DFT results

wurtzite AlN (P63mc), Hf on Al's site next to Hf on Al's site, charge +1, spin 1/2, about Cs symmetry, nucleus: Al with 4 N at 1.87 to 1.91 Å, 3.08 Å from the atom with the most spin / HSE06 / quadrupole coupling eQVzz/h of ²⁷Al: -3.11 MHz / field-gradient asymmetry η: 0.46 / net spin on the atom (in its Voronoi cell): 0.077 electrons / net s spin on the atom (in its PAW sphere): -0.001 electrons / net p spin on the atom (in its PAW sphere): 0.006 electrons / net d spin on the atom (in its PAW sphere): 0.009 electrons